Simulation summary

Task: estimate the DFT (PBE) result for Sb on the W site in trigonal MoWSe<sub>2</sub>Te<sub>2</sub> (P3m1, no. 156) ((0001)-oriented, in-plane biaxial strain of +2.25%, 1 of 4 sites doped) (remark: doubtful: it includes the strain energy of another functional's geometry).
Answer: substitutional energy 3.45 eV

Task: estimate the DFT (PBE) result for Bi on the Te site (10-fold site) in triclinic K<sub>5</sub>Te<sub>3</sub> (P-1, no. 2) (1 out of 12) (remark: doubtful).
Answer: substitutional energy 2.10 eV

Task: estimate the AM05 result for Sb on the Si site in monoclinic GeSi<sub>2</sub>C<sub>2</sub>Sn (Cm, no. 8) (1 out of 10) (remark: doubtful: it includes the strain energy of another functional's geometry).
Answer: substitutional energy 2.45 eV

Q: What does SevenNet-0 (machine-learned potential) give for O on the N site (site 2 of 8) in monoclinic GeSi<sub>2</sub>N<sub>4</sub> (Pm, no. 6) (1 out of 16)?
A: The substitutional energy is -1.61 eV.